DFT results

formula	space group	case	theory	remark	result
AuCu3-type Tl₃Y	-	relaxed using the r2SCAN functional	r2SCAN + Boltzmann transport with a constant mean free path	this method missed its lab check; the mean Hall coefficient's sign depends on the scattering that is assumed; the bands' parts of the mean Hall coefficient nearly cancel, so unequal scattering could change even its sign	ordinary weak-field Hall coefficient at 295 K (negative if electron-like) 0.522 ×10⁻¹⁰ m³/C
isolated neutral Cd–Ta diatomic system	-	lowest-lying state found, central collision (b = 0), energy in the centre-of-mass frame	scalar-relativistic ωB97M-V	not checked against measurements	distance of closest approach (at 300 eV) 0.968 Å; distance of closest approach (at 1000 eV) 0.731 Å; distance of closest approach (at 3000 eV) 0.538 Å
breakdown of Mo(PF)F₂ already adsorbed on molybdenum (110) into MoF₂* and PF*	-	-	RPBE//rev-vdW-DF2	-	activation barrier from the adsorbed reactant 0.42 eV
dicobalt hexacarbonyl tert-butylacetylene adsorbed on fluorinated β-Ga2O3(010), with 2.9 terminal F and 8.7 bridging F per nm²	-	coverage 0.73 per nm², intact	r2SCAN+rVV10 in VASP	not checked against measurements; the surface is metastable, as it has a lower form	adsorption energy (negative if bound) -1.54 eV
monoclinic InGaZnO₄ (IGZO)	P2/m	gallium-site silicon complexed with a zinc vacancy defect (Si_Ga–Vac_Zn), Ga and Zn ordered in rows, charge -1, C1 symmetry, local vibrational mode: the 3rd highest of 4, mainly a stretch of O-Si	r2SCAN	its lab check passed, but had no case like this	harmonic wavenumber 814 cm-1; harmonic wavenumber (³⁰Si in place of ²⁸Si at the defect's Si) 810 cm-1; harmonic wavenumber (¹⁸O in place of ¹⁶O at an O 1.68 Å from the defect's Si) 799 cm-1
Cu2O(100) with 5.6 bridging OH per nm² (a model of copper's native oxide)	-	H2O adsorbed on a full inhibitor layer of 3-hexyne (bound by hexyne + H* → C6H11*; 2.8 per nm²), 1.43 nm² cell, gas at 10 Pa	transition-state theory on HSE06-D3(BJ)//r2SCAN+rVV10	r2SCAN+rVV10 missed its lab check on layers' densities and losses	log10 of the equilibrium fractional coverage by the intact molecule, ignoring reactions (250 °C) -7.5
organosilicate glass (SiCOH) with two methyl groups to three Si (modelled as Si27C18O45H54)	-	reaction Si-CH3 + CH3OH → Si-OCH3 + CH4 of one molecule with one Si-CH3 bond, at one 1.85 Å bond picked as typical, with the attacked Si bonded to 3 O and 1 C, and the leaving C to 3 H and 1 Si at angles of 111°, 111° and 111° to the bond	PBE0-D3(BJ) on r2SCAN+rVV10 geometries	the glass is a bond-switching model	calculated gap of the cell at Γ (before the molecule comes) 7.97 eV; calculated gap of the cell at Γ (with the molecule beside it, before it reacts) 7.23 eV; calculated gap of the cell at Γ (at the transition state) 6.68 eV; calculated gap of the cell at Γ (in the product) 7.79 eV
initially clean RuAl(110) after adsorption of 16.0 S atoms per nm²	-	reaction S(g) → S(surface), simulation cell with a 1.00 nm² cross-section parallel to the surface	rev-vdW-DF2//r2SCAN+rVV10	r2SCAN+rVV10 missed its lab check; a rebuilt layer, which a real surface needn't reach; r2SCAN+rVV10's magnetism here may be an artefact	mean reaction energy (from zero up to this coverage) -4.46 eV